Computed values

B4AlSbP2As2 (space group Imm2) by SCAN (remark: doubtful: it includes the strain energy of another functional's geometry) → energy of mixing from B4AlP3As2 and B4AlSb3As2 in the Imm2 structure 18.65 meV/atom